Simulation summary

rVV10 run on Mo2ReS8Sn in Pmm2, no. 25, Pmm2 order with 57% unlike pairs finished: density of states within about 0.4 eV of the Fermi level = 0.386 states/eV per atom
HLE17 run on wolframite-type InVO4 in P2/c, +1.6% biaxial strain in the (001) plane (remark: doubtful) finished: electron effective mass = 2.44 m_e
DFT (r2SCAN) run on CaTiIrAl in P4/nmm, -0.5% biaxial strain in the (110) plane finished: theoretical band gap = 0.00 eV
WC run on BaPd2Zn5 in Immm, no. 71 (remark: doubtful: it includes the strain energy of another functional's geometry) finished: formation energy = -0.31 eV/atom
MACE-MPA-0 (machine-learned potential) run on Al3Ni2Pt in P3m1, no. 156 finished: bulk modulus = 139 GPa
hybrid DFT (HSE06) run on Hg6MgS7 in R3m, no. 160 finished: theoretical smallest direct gap = 0.732 eV
PET-MAD-S 1.6 (machine-learned potential) run on LaPdSr3 in I4mm, no. 107 finished: bulk modulus = 19 GPa
TASK run on C8H12S4 in P-1 (remark: doubtful) finished: hole mass (harmonic mean over directions) = 2.639 m_e
M06 run on Au2BaHfSe4 in I222, no. 23 finished: theoretical band gap = 2.12 eV
hybrid DFT (HSE06) run on NiAs-type IrSn in P63/mmc, no. 194, +1.5% biaxial strain in the (11-20) plane, other dimensions held finished: theoretical band gap = 0.00 eV
DFT (r2SCAN) run on GaO4V in Cmcm, no. 63, +1.5% uniaxial strain along [100] finished: theoretical band gap = 3.42 eV
DFT-LDA run on O3Se in P-421c, no. 114, at 6 GPa finished: theoretical smallest direct gap = 2.467 eV